Computed values

DFT (r2SCAN) gives a CsK₂Cl₃(0 1 0) slab (Immm) (slab thickness = 9.8 Å) an electron affinity of 0.75 eV.